Computed values

Calculations on NHNH adsorbed on Cu(111) with rev-vdW-DF2 yield a zero-point energy change on adsorption of 0.04 eV, a net Bader charge on the adsorbate of -0.51 e, a work function change on adsorption (one adsorbate per 0.9 nm²) of -0.77 eV and a highest harmonic wavenumber of the adsorbate of 3298 cm-1.
With rev-vdW-DF2 on r2SCAN+rVV10 geometries, we obtain for one HCl molecule in amorphous SiO2 of low density (at one cell's bottleneck, in a ring of 8 Si and 8 O atoms, centred 2.79 Å from the nearest atom of the undisturbed glass, closest contact H to O 1.77 Å) (remark: not checked against measurements; the glass is a bond-switching model; the top is approximate, as no saddle converged) a barrier to permeation (highest point of the easiest path through the glass, relative to the free gas) of 0.02 eV and a barrier to diffusion (highest point of the easiest path through the glass, relative to the lowest site) of 0.44 eV.
Calculations on the reaction Si-CH3 + HCl → Si-Cl + CH4 of one molecule with one Si-CH3 bond in porous carbon-doped oxide (SiCOH) with a methyl-to-silicon ratio of 2:3 (Si$_{27}$C$_{18}$O$_{45}$H$_{54}$ supercell) (lowest found in a search over such bonds) with r2SCAN on r2SCAN+rVV10 geometries (remark: the same calculation in r2SCAN+rVV10 missed its lab check on reaction energies; the glass is a bond-switching model) yield a reaction energy (from the free gas and the empty glass, with the by-product removed to the gas, negative if favourable) of -1.12 eV.
With PBEsol, we obtain for a magnesium adatom on ruthenium (0001) (remark: the same calculation in r2SCAN+rVV10 missed its lab check on metal adatoms) an adsorption energy from the free atom (negative if bound) of -2.605 eV.
Calculations on an Al atom inserted into amorphous W$_{64}$B$_{20}$N$_{16}$ (relaxed from the largest voids, mean over sites) with RPBE on r2SCAN geometries (remark: the same calculation in r2SCAN missed its lab check; a learned potential made the glass; other atoms move most in some hops; single hops understate the barrier to diffusion) yield a barrier of the easiest single hop of 1.25 eV and a solution energy at the easiest hop's saddle (against bulk Al) of 1.78 eV.
With r2SCAN, we obtain for a near-interface Ge dangling-bond defect backed by one Ge and two Si at SiO$_2$ on relaxed Si$_{0.5}$Ge$_{0.5}$(001) (1.4 Å into the Si0.5Ge0.5 from interface 1) (remark: one site in one model; one charge is only metastable; the same calculation in HSE06 failed its lab check on Si and SiC) a transition level above valence band of Si0.5Ge0.5 (+1/0) of -0.22 eV.
With transition-state theory on r2SCAN+rVV10 (no better than guessing on published processes), we obtain for the initial uptake of Mo(CO)6 with no inhibitor on bare Mo(110) versus 4H-SiC(0001), with one H on each top Si atom (precursor at 10 Pa) (remark: this method missed its lab check on sticking probabilities; first steps on ideal surfaces, not a film's selectivity; this approach missed its lab check on selectivity; uptake on H-terminated SiC may be too low; uptake on Mo(110) may be too high) a log10 of the uptake rate on Mo(110) over that on H-terminated SiC (150 °C) of 19.1, a log10 of the uptake rate on Mo(110) over that on H-terminated SiC (250 °C) of 16.0 and a log10 of the uptake rate on Mo(110) over that on H-terminated SiC (350 °C) of 13.8.
With r2SCAN+rVV10, we obtain for the reaction Si-N + HCl → Si-Cl + H-N of one molecule with one Si-N bond in hydrogenated amorphous silicon carbon nitride (SiCN:H) with 39 at.% H (model composition Si$_{36}$N$_{22}$C$_{28}$H$_{54}$) (at one 1.79 Å bond picked for a low product and as typical, with the attacked Si bonded to 4 N, and the leaving N to 3 Si at angles of 112° and 127° to the bond, at the transition state) (remark: the glass is a bond-switching model; the highest of 3 saddles; a higher saddle may lie on the way) an imaginary wavenumber with the rest of the glass held still of 990 cm-1, a distance from the attacked Si to the leaving N of 1.78 Å, a distance from the attacked Si to the molecule's Cl of 3.19 Å, a distance from the molecule's Cl to the transferred H of 1.65 Å and a distance from the leaving N to the transferred H of 3.42 Å.
Calculations on an In atom (bonded to 5 O; 2.59 Å from the defect) at interstitial H (charge -1; as a hydroxyl; nearest metals Zn at 2.5 Å, In at 2.5 Å, In at 2.6 Å, Zn at 2.6 Å and In at 3.6 Å) in low-density amorphous structure of InGaZnO$_4$ at 5.24 grams per cubic centimetre with r2SCAN (remark: such values missed their lab check, which had only other elements; a learned potential made the glass; metals trap two of the electrons, and in HSE06 such forms are almost never as stable as charge +1; includes a lasting rearrangement of the glass) yield a quadrupole coupling C_Q of ¹¹⁵In of 183 MHz and a field-gradient asymmetry η of 0.42.
Calculations on Zn-substituted m-phase ZrO$_2$ (P21/c) with a Zn cation fraction of 3.12% and a compensating O-vacancy fraction of 1.56% (clamped to the polar phase's (001) plane at -2% biaxial strain, in its own lowest orientation, one quasi-random Zr31ZnO63 cell) with r2SCAN (remark: not checked against measurements) yield a mean static permittivity (at fixed strain) of 19.0, a static permittivity normal to the film (at fixed strain, with its long axis along the film's normal and its twofold axis in the film's plane) of 16.3, a mean optical permittivity of 4.84, a lowest principal static permittivity (at fixed strain) of 16.0, a middle principal static permittivity (at fixed strain) of 20.2 and a highest principal static permittivity (at fixed strain) of 20.9.
With LAK on r2SCAN geometries, we obtain for an O atom (bonded to 1 In and 2 Ga; 3.29 Å from the defect) at interstitial H (charge -1; as H on metal; nearest metals In at 1.8 Å, In at 2.1 Å, Zn at 2.6 Å, Ga at 3.1 Å and In at 3.2 Å) in amorphous In-Ga-Zn oxide (In:Ga:Zn = 3:1:2) (remark: such values missed their lab check; a learned potential made the glass; usually not the lowest form at this charge) a quadrupole coupling C_Q of ¹⁷O of 5.08 MHz.
With harmonic transition-state theory on RPBE//rev-vdW-DF2, we obtain for the dissociation of adsorbed SiI$_3$N(CH$_3$)$_2$ into adsorbed N(CH$_3$)$_2$ and SiI$_3$ on the Si-terminated NbSi$_2$(10$\bar{1}$2) surface (remark: only an estimate, as no saddle converged; further bonds break past the saddle) a log10 of the backward rate constant in s⁻¹ (300 °C, per site at unit coverages) of 0.8 and a log10 of the reaction probability per collision from the gas (300 °C) of -13.1.
With r2SCAN, we obtain for a suspended (112)-oriented film, 1.8 nm in thickness, of tantalum arsenide (space group #109) (16 atomic layers, unlike faces with the top one Ta-terminated) (remark: not checked against measurements; magnetic here, unlike the bulk, perhaps spuriously) an excess energy over the bulk crystal (0 K) of 0.234 eV/atom and an excess energy per nominal surface area (0 K) of 1.94 J/m².
With r2SCAN on HSE06 geometries, we obtain for Hf on Al's site in α-Al2O3 (space group R-3c) (charge 0, spin 1/2, about C3 symmetry, nucleus: Al with 6 O at 1.85 to 1.99 Å, 5.02 Å from the atom with the most spin, mean of 3 alike) a quadrupole coupling eQVzz/h of ²⁷Al of 2.36 MHz and a net spin on the atom (in its Voronoi cell) of 0.002 electrons.
With PBEsol, we obtain for tetragonal (P42/nmc) ZrO$_2$ doped with 3.12 at.% Ti (cation basis) (stress-free, one quasi-random Zr31TiO64 cell) (remark: not checked against measurements) a shortest edge of the pseudocubic cell of 5.064 Å, a middle edge of the pseudocubic cell of 5.064 Å and a longest edge of the pseudocubic cell of 5.176 Å.
With scalar-relativistic r2SCAN, we obtain for a pair of neutral Y and Sn atoms in vacuum (lowest electronic state found, classical scattering by the repulsive part of the potential, by centre-of-mass energy) (remark: not checked against measurements) a momentum-transfer cross section (at 100 eV) of 5.40 Å², a momentum-transfer cross section (at 300 eV) of 3.33 Å², a momentum-transfer cross section (at 1000 eV) of 1.85 Å² and a momentum-transfer cross section (at 3000 eV) of 0.981 Å².
Calculations on a pair of neutral C and Pt atoms in vacuum (lowest electronic state found, relative to the separate atoms) with scalar-relativistic MP2 (remark: not checked against measurements) yield an interaction energy (0.2 Å apart) of 7372.3 eV, an interaction energy (0.25 Å apart) of 4535.1 eV, an interaction energy (0.3 Å apart) of 2966.8 eV, an interaction energy (0.35 Å apart) of 1998.6 eV, an interaction energy (0.4 Å apart) of 1384.4 eV and an interaction energy (0.45 Å apart) of 987.4 eV.
With HSE06 on r2SCAN geometries, we obtain for an O atom (neighbours Ga at 1.85 Å (which has 3 O), Ga at 1.86 Å (4 O), Zn at 1.90 Å (4 O); 2.89 Å from the defect) at an O vacancy (charge +1; the missing O was bonded to 2 Ga and 1 Zn; nearest metals Ga at 1.6 Å, Zn at 2.0 Å, Ga at 2.5 Å, Zn at 2.9 Å and Ga at 3.1 Å) in amorphous gallium zinc oxide with an atomic Ga:Zn ratio of 2:1 (remark: not checked against measurements; a learned potential made the glass; this form is never the stable one in HSE06) an isotropic ¹⁷O hyperfine coupling of -42.0 MHz, a principal ¹⁷O hyperfine value (smallest in size) of -32.7 MHz, a principal ¹⁷O hyperfine value (middle in size) of -33.2 MHz and a principal ¹⁷O hyperfine value (largest in size) of -60.2 MHz.
Calculations on SiHMe3 adsorbed on bare Ir(111) (coverage 0.98 per nm², reacted: split into SiC3H9 (on Ir) and H (on Ir), 1 Si-H bond opened) with rev-vdW-DF2 (remark: the same calculation in r2SCAN+rVV10 missed its lab check; other products may be lower) yield a reactive adsorption energy from the gas (negative if exothermic) of -1.62 eV.
With ωB97M-V//r2SCAN+rVV10 with a CCSD(T) cluster correction, we obtain for the etch step (*Si)GeH2Cl + HF(g) + H2O(g) → *SiH + GeH2ClF(g) + H2O(g) (HF breaking the last Ge-Si back bond, with H2O as the proton's relay) on Si(111), with one H on each top Si atom (1.15 nm² cell) (remark: not checked against measurements) a co-adsorption energy of both molecules before reaction (negative if bound) of -0.71 eV, a reaction energy (from the separated reactants to the separated products) of 0.04 eV, a reaction energy (from the separated reactants to the adsorbed products, before desorption) of -0.49 eV and a desorption energy of both gaseous products of 0.53 eV.
With ωB97M-V without VV10//ωB97X-D3(BJ), we obtain for gaseous AsHPh (name: hydrido(phenyl)arsenic) a dipole moment of 1.17 D.
Calculations on Ta on Hf's site in monoclinic HfO2 (space group P21/c) (charge 0, spin 1/2, about C1 symmetry, nucleus: Ta with 7 O at 2.01 to 2.22 Å, part of the defect and with the most spin) with HSE06 yield a net spin on the atom (in its Voronoi cell) of 0.691 electrons, a net s spin on the atom (in its PAW sphere) of 0.080 electrons, a net p spin on the atom (in its PAW sphere) of 0.002 electrons, a net d spin on the atom (in its PAW sphere) of 0.686 electrons and a net f spin on the atom (in its PAW sphere) of 0.001 electrons.
Calculations on an Sb atom inserted into amorphous Si$_2$N$_2$O (charge 0, mean over cells' lowest sites) with HSE06 on r2SCAN geometries (remark: not checked against measurements; a learned potential made the glass; the guest binds to a flaw of the glass in some cells; the glass settled further in some cells) yield a solution energy (against a free Sb atom) of 0.32 eV.
With transition-state theory on optB88-vdW//r2SCAN+rVV10, we obtain for MoF6 adsorbed on a full inhibitor layer of bis(dimethylamino)dimethylsilane (bound by SiMe2(NMe2)2 → SiC4H12N* + C2H6N*; 1.3 per nm²), less one molecule per cell, on bare W(110) (1.48 nm² cell, gas at 10 Pa) (remark: not checked against measurements; with estimated vibrations) a log10 of the equilibrium fractional coverage by the intact molecule, ignoring reactions (400 °C) of 0.0.